| Formula | Space group | Method | Result |
|---|---|---|---|
| MnCr(PO4)2 | P1 | r2SCAN+U | largest sphere-integrated spin magnetisation 3.29 μ_B |
| VOF | P21/c | r2SCAN+U | average atomic basin volume of vanadium from Bader analysis 8.0 Å3; average atomic basin volume of oxygen from Bader analysis 11.0 Å3; average atomic basin volume of fluorine from Bader analysis 11.5 Å3 |